Calculated properties

formula & space group & case & theory & remark & result \\
\hline
CoAgNi & P3m1 & -2.25% uniaxial strain along [0001] & rev-vdW-DF2 & doubtful & magnetic moment 0.00 Bohr magnetons per atom \\
CuKH$_{2}$O$_{2}$ & C2 & under 2.5 GPa pressure & GGA-PBEsol & - & a 7.016 Å; c 3.779 Å; density 3.139 g/cm3; ⟨d$_{NN}$⟩ 1.395 Å; ΔV/V$_{0}$ -12.43 % \\
V$_{3}$As$_{2}$Se$_{3}$ & P$\bar{6}$2m & - & SevenNet-0 (machine-learned potential) & - & E$_{form}$ -0.22 eV per atom \\
Cd5Se4Te & C2/m & - & GGA-PBEsol & - & atomic volume 23.1 Å³ per atom \\
Ti$_{3}$HfO$_{8}$ & Cm & - & GGA-PBE & - & electron band mass 0.74 mₑ \\
InLiCs$_{2}$I$_{6}$ & P4/mmm & - & GGA-PBE & - & E$_{form}$ -1.16 eV per atom \\
α-nickel monosulfide & - & sheared by +3.6% between the [11$\bar{2}$0] and [1$\bar{1}$00] axes & GGA-PBE & - & lowest Γ-point phonon frequency excluding acoustic modes (imaginary reported as negative) 69.90 1/cm \\
Cu$_{3}$Co$_{5}$ & P$\bar{6}$m2 & -2.4% (0001) biaxial strain & GGA-PBE & - & atomic volume 11.0 Å³ per atom \\
TiAl (titanium aluminide) & P$\bar{6}$m2 & +2% (0001) biaxial strain & LAK & - & atomic volume 17.4 Å³ per atom \\
ZnPbSSe & P$\bar{6}$m2 & - & rev-vdW-DF2 & - & atomic volume 30.9 Å³ per atom \\
In2GaAlO6 & R3 & - & DFT-LDA & doubtful: it includes the strain energy of another functional's geometry & E$_{form}$ -2.32 eV per atom \\
SrCu2O3 & Cmmm & at 3 GPa & DFT-LDA & - & lowest Γ-point phonon frequency excluding acoustic modes (imaginary reported as negative) 119.8 1/cm \\
In3AlP4 & R3m & - & GGA-PBE & - & atomic volume 25.2 Å³ per atom \\
NiPt$_{8}$Fe$_{7}$ & Cmmm & -3% biaxial strain in (001), no Poisson relaxation & MACE-MPA-0 (machine-learned potential) & - & strain energy 39.54 meV atom⁻¹; average in-plane stress (tensile positive) -16.65 GPa \\
Cd3ZnSSe3 & Cm & +3% biaxial strain in the (001) plane & GGA-PBEsol & - & computed direct band gap 0.473 eV \\
CuAgCeGe$_{2}$ & I$\bar{4}$m2 & - & PET-OMat-S (machine-learned potential) & - & atomic volume 19.2 Å³ per atom \\